* Ba(SeCN)2 in C2/c, (001) surface: r²SCAN semi-local DFT electron affinity (EA) 2.78 eV, ionization potential (semilocal DFT) 6.68 eV
* INZr in R-3m, (0001) face: r2SCAN+rVV10 semi-local DFT electron affinity (EA) 4.46 eV, ionization potential (semilocal DFT) 5.39 eV
* B$_{2}$H$_{10}$N$_{2}$ in Pc, (010) face: r²SCAN semi-local DFT electron affinity (EA) -0.51 eV, ionization potential (semilocal DFT) 6.12 eV
* murdochite-type MnNi$_{6}$O$_{8}$, (100) face: r2SCAN+U semi-local DFT electron affinity (EA) 3.54 eV, ionization potential (semilocal DFT) 5.89 eV
* HP-Bi2O3 in P31c, (10-10) surface: r2SCAN+rVV10 semi-local DFT electron affinity (EA) 3.61 eV, ionization potential (semilocal DFT) 5.65 eV
* α-O$_{8}$P$_{2}$Sr$_{3}$, (0001) face: r²SCAN semi-local DFT electron affinity (EA) -1.85 eV, ionization potential (semilocal DFT) 4.60 eV
* Ruddlesden-Popper Ba$_{2}$O$_{4}$Sn in I4/mmm, (001) face: r2SCAN+rVV10 semi-local DFT electron affinity (EA) 0.57 eV, ionization potential (semilocal DFT) 4.08 eV
* ZnSiAsP in I212121, (110) surface: r2SCAN+rVV10 semi-local DFT electron affinity (EA) 4.07 eV, ionization potential (semilocal DFT) 5.42 eV